First-principles data

ZrHf2 in Cmcm by r²SCAN => product of resistivity and electron mean free path along the least favourable axis 25.3 ×10⁻¹⁶ Ω m²
Ag2GaAl in R3m by r²SCAN => product of resistivity and electron mean free path along the least favourable axis 12.5 ×10⁻¹⁶ Ω m²
NiIrSe4 in C2/m by r²SCAN+rVV10 => product of resistivity and electron mean free path along the least favourable axis 37.6 ×10⁻¹⁶ Ω m²
NiPd in R-3m by r²SCAN => product of resistivity and electron mean free path along the least favourable axis 13.1 ×10⁻¹⁶ Ω m², transport spin polarisation 26 %
BaCuIn2Sn in I4mm by r²SCAN => product of resistivity and electron mean free path along the least favourable axis 30.3 ×10⁻¹⁶ Ω m²
Au3Ni2La in Imm2 by r²SCAN => product of resistivity and electron mean free path along the least favourable axis 50.8 ×10⁻¹⁶ Ω m²
CuMg4Sc5 in P4/mmm by r²SCAN => product of resistivity and electron mean free path along the least favourable axis 16.7 ×10⁻¹⁶ Ω m², transport spin polarisation -1 %
Li8PbSn2 in R-3m by r²SCAN => product of resistivity and electron mean free path along the least favourable axis 43.0 ×10⁻¹⁶ Ω m²
Ir6WNb in P-6m2 by r²SCAN => product of resistivity and electron mean free path along the least favourable axis 14.5 ×10⁻¹⁶ Ω m²
NiSe in R-3m by r²SCAN+rVV10 => product of resistivity and electron mean free path along the least favourable axis 21.8 ×10⁻¹⁶ Ω m²
Al3Sr in Pmmn by r²SCAN => product of resistivity and electron mean free path along the least favourable axis 75.2 ×10⁻¹⁶ Ω m²
Ga3NiTi4 in Pmm2 by r²SCAN => product of resistivity and electron mean free path along the least favourable axis 64.7 ×10⁻¹⁶ Ω m², transport spin polarisation 10 %
La2PtTe in R3m by r²SCAN+rVV10 => product of resistivity and electron mean free path along the least favourable axis 171 ×10⁻¹⁶ Ω m²
Sr2MgReO6 in C2/m by r²SCAN => product of resistivity and electron mean free path along the least favourable axis 44.3 ×10⁻¹⁶ Ω m², transport spin polarisation 100 %
Mo5Nb4Ta in P4/mmm by r²SCAN => product of resistivity and electron mean free path along the least favourable axis 8.12 ×10⁻¹⁶ Ω m²
FeYGe in I4/mmm by r²SCAN => product of resistivity and electron mean free path along the least favourable axis 29.7 ×10⁻¹⁶ Ω m², transport spin polarisation -21 %
Sn3Pt2PdCe3 in P-62m by r²SCAN => product of resistivity and electron mean free path along the least favourable axis 55.4 ×10⁻¹⁶ Ω m², transport spin polarisation -5 %
SrPdAg3 in P21/m by r²SCAN => product of resistivity and electron mean free path along the least favourable axis 23.0 ×10⁻¹⁶ Ω m²
Fe2ZrAl in Pmma by r²SCAN => product of resistivity and electron mean free path along the least favourable axis 65.0 ×10⁻¹⁶ Ω m²
Ga2Rh5As in Pbam by r²SCAN => product of resistivity and electron mean free path along the least favourable axis 22.1 ×10⁻¹⁶ Ω m²
Ca2Cu3Zn2 in C2/m by r²SCAN => product of resistivity and electron mean free path along the least favourable axis 23.2 ×10⁻¹⁶ Ω m²
NiMgP in P-62m by r²SCAN => product of resistivity and electron mean free path along the least favourable axis 23.4 ×10⁻¹⁶ Ω m²
Ta3Zn in P4/mmm by r²SCAN => product of resistivity and electron mean free path along the least favourable axis 12.2 ×10⁻¹⁶ Ω m²
SnPdRh in P63/mmc by r²SCAN => product of resistivity and electron mean free path along the least favourable axis 24.9 ×10⁻¹⁶ Ω m²
Pb3Ba5 in I4/mcm by r²SCAN => product of resistivity and electron mean free path along the least favourable axis 302 ×10⁻¹⁶ Ω m²
Nb2BAs in P63/mmc by r²SCAN => product of resistivity and electron mean free path along the least favourable axis 28.7 ×10⁻¹⁶ Ω m²
GaCuPt4 in C2/m by r²SCAN => product of resistivity and electron mean free path along the least favourable axis 12.1 ×10⁻¹⁶ Ω m²
Ga2CuPt8 in C2/m by r²SCAN => product of resistivity and electron mean free path along the least favourable axis 16.2 ×10⁻¹⁶ Ω m²
Pt2CdZn in P4/mmm by r²SCAN => product of resistivity and electron mean free path along the least favourable axis 12.8 ×10⁻¹⁶ Ω m²
SrCa2Pd2 in C2/c by r²SCAN => product of resistivity and electron mean free path along the least favourable axis 39.7 ×10⁻¹⁶ Ω m²
Zn3Pt in Pmmn by r²SCAN => product of resistivity and electron mean free path along the least favourable axis 15.3 ×10⁻¹⁶ Ω m²
Ga6PtSr in P4/mmm by r²SCAN => product of resistivity and electron mean free path along the least favourable axis 34.4 ×10⁻¹⁶ Ω m²